DFT results

Within HSE06, AuLu₂NaO₄ [R-3m] is found to have a theoretical least direct gap of 3.69 eV.

Within r2SCAN, TaNi2 [Fd-3m] (no spin) is found to have a shear modulus of 106 GPa and a Young's modulus of 277 GPa.

LiBOF₂ [Cmc2₁] was studied in PBE, where its energy of formation equals -2.75 eV per atom.

When B2O3 (amorphous, vitreous) is measured, the density is 1.8766 g/cm³ (273 K). When B2O3 (phase not stated) is measured, the cohesive energy is 748.81 kcal/mol (single crystal, 0 K). B2O3 [R3] was studied in r2SCAN, where its density equals 1.13 g/cm³, its energy above competing phases equals 44 meV/atom and its cohesive energy equals 6.68 eV/atom.

BiZr₃N [Cmcm] was studied in r2SCAN, where its density equals 8.69 g/cm³, its energy above competing phases equals 10 meV/atom, its cohesive energy equals 5.84 eV/atom and its states at Fermi level equals 0.54 per eV per atom.

MnCo₃Li₂O₆ [C2/m] was studied in r2SCAN+U, where its energy of formation equals -1.68 eV per atom.

Within r2SCAN, RuTlO₃ [Pm-3m] is found to have an energy of formation of -0.89 eV per atom.

Fe₂SrO₄ [Cm] was studied in a switching path (energies and Berry phases in r2SCAN), where its ideal switching field equals 2.8 MV/cm.